DFT results

1. Ba3TiFe2O9 (space group P-3m1), neutral Fe vacancy, 30-atom cell, from the pure elements: SCAN+rVV10 (remark: doubtful: it includes the strain energy of another functional's geometry) defect formation energy 6.37 eV
2. In3AlAs2Sb2 (space group Pmm2), neutral In-on-Sb antisite (next to 4 In), 32-atom cell, from the pure elements: HSE06 (remark: doubtful: it includes the strain energy of another functional's geometry) defect formation energy 1.71 eV
3. TiNi2Ga (space group P4/mmm, no. 123), neutral Ni_Ti, pure-element reservoirs, 32-atom supercell: HSE06 (remark: doubtful: it includes the strain energy of another functional's geometry) defect formation energy 0.66 eV
4. Ta3Nb2TiC6 (space group P1, no. 1), neutral V_C (site 3 of 6), pure-element reservoirs, 24-atom supercell: PBEsol (remark: doubtful: it relaxed to a cell whose proportions differ from the given one's by over 8%) defect formation energy 0.51 eV